Simulation summary

Calculations on AuPd7 (No. 225) with r2SCAN meta-GGA yield a formation energy of 0.0 eV per atom.
Calculations on Sm2TmIn3Se6 (C2/m) with r2SCAN+rVV10 yield a formation energy of -1.5 eV per atom.
With r2SCAN meta-GGA, we obtain for NbTi4Ge3 (No. 140) a formation energy of -0.7 eV per atom.
Calculations on PdAg5Zn6 (Immm) with r2SCAN meta-GGA yield a formation energy of -0.1 eV per atom.
With r2SCAN meta-GGA, we obtain for CsPdP2O7 (C2) a formation energy of -1.9 eV per atom.
Calculations on Ra2NpAmO6 (P-1) with r2SCAN+U yield a formation energy of -3.2 eV per atom.
With r2SCAN+rVV10, we obtain for AgK3S2 (No. 167) a formation energy of -1.0 eV per atom.
Calculations on VMgLiF6 (No. 102) with r2SCAN+U yield a formation energy of -3.4 eV per atom.
Calculations on IrPaSi2 (No. 63) with r2SCAN meta-GGA yield a formation energy of -0.9 eV per atom.
With r2SCAN meta-GGA, we obtain for Ru2CaAsP (No. 107) a formation energy of -0.9 eV per atom.
With r2SCAN meta-GGA, we obtain for MnY2B10 (No. 55) a formation energy of -0.5 eV per atom.
Calculations on InLaNa2Cl6 (No. 146) with r2SCAN+rVV10 yield a formation energy of -2.1 eV per atom.